Q: What does WC give for BeZnCd4S6 [Cm] (remark: doubtful: it includes the strain energy of another functional's geometry)?
A: The mixing energy relative to BeCd2S3 and ZnCd2S3 in the Cmc21 structure is 3.367 meV/atom.